{"formula": "HfRu₂IrO₈ (hafnium ruthenium iridium oxide)", "sg": "No. 71", "case": "N replacing O (N_O) (next to 1 Hf and 2 Ru), 1 in every 16 substituted", "xc": "PBEsol", "density of electronic states g(E) within roughly 0.4 eV on either side of the Fermi level [states/eV per atom]": 0.549}
{"formula": "ReWMoO9", "sg": "P2/m", "xc": "revPBE", "density of electronic states g(E) within roughly 0.4 eV on either side of the Fermi level [states/eV per atom]": 0.135}
{"formula": "Hf₅Al₂C₃ (hafnium aluminum carbide)", "sg": "No. 166", "case": "Nb replacing Hf (Nb_Hf) (site 3 of 3), dopant: Nb, 20%", "xc": "r2SCAN", "density of electronic states g(E) within roughly 0.4 eV on either side of the Fermi level [states/eV per atom]": 0.287}
{"formula": "NbSnS₄ (niobium tin sulfide)", "case": "atomically thin sheet", "xc": "PBE", "density of electronic states g(E) within roughly 0.4 eV on either side of the Fermi level [states/eV per atom]": 0.356}
{"formula": "NbMo2", "sg": "P-3m1", "case": "Ta substituting for Nb, 1 in 9", "xc": "PBEsol", "density of electronic states g(E) within roughly 0.4 eV on either side of the Fermi level [states/eV per atom]": 0.895}
{"formula": "TaNbGa6", "sg": "P4/mmm", "case": "Zn substituting for Ga (next to 8 Ga and 4 Ta), 1 in 24", "xc": "r2SCAN", "density of electronic states g(E) within roughly 0.4 eV on either side of the Fermi level [states/eV per atom]": 0.167}
{"formula": "TaSi₅C₆", "sg": "No. 156", "case": "P replacing C (P_C) (site 1 of 6), dopant: P, 4.17%", "xc": "PBEsol", "remark": "doubtful: the average over energy may be far from the value at the Fermi level itself, and can even change the other way", "density of electronic states g(E) within roughly 0.4 eV on either side of the Fermi level [states/eV per atom]": 0.174}
{"formula": "TiTe₂ (titanium telluride)", "case": "atomically thin sheet", "xc": "PBEsol", "density of electronic states g(E) within roughly 0.4 eV on either side of the Fermi level [states/eV per atom]": 0.505}
{"formula": "A15 PtMo₃", "sg": "No. 223", "xc": "PBEsol", "density of electronic states g(E) within roughly 0.4 eV on either side of the Fermi level [states/eV per atom]": 0.962}
{"formula": "SnSiTe", "sg": "No. 129", "case": "Se replacing Te (Se_Te), 1 in every 8 substituted", "xc": "r2SCAN+rVV10", "density of electronic states g(E) within roughly 0.4 eV on either side of the Fermi level [states/eV per atom]": 0.363}
{"formula": "FeB-type TiSi", "sg": "Pnma", "case": "Ta substituting for Ti, 25% Ta", "xc": "LDA", "remark": "doubtful: the average over energy may be far from the value at the Fermi level itself, and can even change the other way", "density of electronic states g(E) within roughly 0.4 eV on either side of the Fermi level [states/eV per atom]": 0.462}
{"formula": "Ta₂PdS₆ (tantalum palladium sulfide)", "sg": "No. 12", "case": "Sb replacing S (Sb_S) (site 1 of 3), 1 in every 18 substituted", "xc": "LDA", "density of electronic states g(E) within roughly 0.4 eV on either side of the Fermi level [states/eV per atom]": 0.266}
{"formula": "Ta3Nb2C5", "sg": "C2/m", "case": "Hf substituting for Ta (site 2 of 2), 16.7% Hf", "xc": "revTPSS", "density of electronic states g(E) within roughly 0.4 eV on either side of the Fermi level [states/eV per atom]": 0.328}
{"formula": "ZrTa₂C₃ (zirconium tantalum carbide)", "sg": "No. 164", "xc": "PBEsol", "density of electronic states g(E) within roughly 0.4 eV on either side of the Fermi level [states/eV per atom]": 0.279}
{"formula": "HfTaNbC3", "sg": "Imm2", "case": "N substituting for C (site 2 of 3), 16.7% N", "xc": "RPBE", "density of electronic states g(E) within roughly 0.4 eV on either side of the Fermi level [states/eV per atom]": 0.273}
{"formula": "Pd₂BaPAs", "sg": "No. 123", "xc": "PBEsol", "remark": "doubtful", "density of electronic states g(E) within roughly 0.4 eV on either side of the Fermi level [states/eV per atom]": 0.448}
{"formula": "ZrCo₂ intermetallic", "sg": "No. 227", "case": "neutral N interstitial (Nᵢ), supercell size: 24 atoms", "xc": "PBEsol", "density of electronic states g(E) within roughly 0.4 eV on either side of the Fermi level [states/eV per atom]": 1.147, "total magnetic moment per cell [μB]": 0.018, "largest atomic spin magnetic moment [μB]": 0.004}
{"formula": "TiN (titanium nitride)", "case": "B replacing N (B_N), 1 in every 16 substituted", "xc": "rSCAN", "density of electronic states g(E) within roughly 0.4 eV on either side of the Fermi level [states/eV per atom]": 0.398}
{"formula": "Rh₂Al₅ intermetallic", "sg": "No. 194", "case": "neutral Rh vacancy (V_Rh) (9-fold site), supercell size: 28 atoms", "xc": "PBE", "density of electronic states g(E) within roughly 0.4 eV on either side of the Fermi level [states/eV per atom]": 0.219}
{"formula": "AgPt3Au2", "sg": "C2", "case": "Li substituting for Pt (site 2 of 3), 16.7% Li", "xc": "PBEsol", "density of electronic states g(E) within roughly 0.4 eV on either side of the Fermi level [states/eV per atom]": 0.635}
{"formula": "GeSi₅C₅Sn", "sg": "No. 156", "xc": "PBE", "density of electronic states g(E) within roughly 0.4 eV on either side of the Fermi level [states/eV per atom]": 0.140}
{"formula": "LaMn₂Ge₂ (lanthanum manganese germanide)", "sg": "No. 139", "case": "In replacing Ge (In_Ge), 1 in every 10 substituted", "xc": "PBEsol", "density of electronic states g(E) within roughly 0.4 eV on either side of the Fermi level [states/eV per atom]": 0.723, "spin polarization ratio near the Fermi energy [%]": -24.36, "total magnetic moment per cell [μB]": 19.66, "largest atomic spin magnetic moment [μB]": 2.114}
{"formula": "MgAl₂ intermetallic", "sg": "No. 141", "case": "In replacing Al (In_Al), doped at 1 in 16, biaxially strained by +1.5% in the (001) plane", "xc": "WC", "density of electronic states g(E) within roughly 0.4 eV on either side of the Fermi level [states/eV per atom]": 0.406}
{"formula": "MnPTe3", "case": "sheet", "xc": "PBEsol", "density of electronic states g(E) within roughly 0.4 eV on either side of the Fermi level [states/eV per atom]": 0.462, "spin polarization ratio near the Fermi energy [%]": 34.41, "largest atomic spin magnetic moment [μB]": 3.879}
{"formula": "Zn₆Eu₃As₄P₂", "sg": "No. 12", "xc": "r2SCAN", "remark": "doubtful", "density of electronic states g(E) within roughly 0.4 eV on either side of the Fermi level [states/eV per atom]": 0.382, "spin polarization ratio near the Fermi energy [%]": 78.64}
{"formula": "HfTiN₂ (hafnium titanium nitride)", "sg": "No. 123", "case": "neutral Ti-on-Hf antisite (Ti_Hf), supercell size: 32 atoms", "xc": "PBE", "density of electronic states g(E) within roughly 0.4 eV on either side of the Fermi level [states/eV per atom]": 0.415}
{"formula": "Cu₂GeSe₃", "sg": "No. 8", "case": "Bi replacing Ge (Bi_Ge), 1 in every 5 substituted", "xc": "PBE", "density of electronic states g(E) within roughly 0.4 eV on either side of the Fermi level [states/eV per atom]": 0.236}
{"formula": "La₄InSnGe₄ (lanthanum indium tin germanide)", "sg": "No. 83", "xc": "optB88-vdW", "density of electronic states g(E) within roughly 0.4 eV on either side of the Fermi level [states/eV per atom]": 0.443}
{"formula": "V6As5P", "sg": "P-62m", "xc": "LAK", "density of electronic states g(E) within roughly 0.4 eV on either side of the Fermi level [states/eV per atom]": 0.646}
{"formula": "ZrMoN2", "sg": "P-6m2", "case": "neutral Zr-on-Mo antisite, 36-atom cell", "xc": "PW91", "density of electronic states g(E) within roughly 0.4 eV on either side of the Fermi level [states/eV per atom]": 0.250}
{"formula": "Nb₃VO₈ (niobium vanadium oxide)", "sg": "No. 21", "xc": "PBEsol", "density of electronic states g(E) within roughly 0.4 eV on either side of the Fermi level [states/eV per atom]": 0.306}
{"formula": "CuAuSn", "sg": "I4/mmm", "case": "neutral Au-on-Cu antisite, 30-atom cell", "xc": "PBEsol", "density of electronic states g(E) within roughly 0.4 eV on either side of the Fermi level [states/eV per atom]": 0.295}